At the r2SCAN meta-GGA level, Rh3Cr(3 1 1) surface (space group Pm-3m) (t_film = 6.8 Å) (remark: doubtful: it includes the strain energy of another functional's geometry) shows a surface energy γ of 2.63 J/m^2. At the r2SCAN meta-GGA level, Rh3V(0001) surface (space group P63/mmc) (t_film = 8.5 Å) shows a near-Fermi-level density of states (DOS, window half-width ≈ 0.2 eV) of 1.138 states/eV per atom. At the GW (G₀W₀@r2SCAN) level, NbTaO5 (space group C2) shows a computed largest gap near E_F of 4.331 eV and a computed ε(lowest unoccupied) − ε(highest occupied) of 4.331 eV. According to HSE06 hybrid DFT, a neutral vacancy on the S sublattice (V_S) in Zn3Rb2S4 (space group Ibam) (periodic cell with 36 atoms) has a computed largest gap near E_F of 3.211 eV and a computed ε(lowest unoccupied) − ε(highest occupied) of 3.211 eV.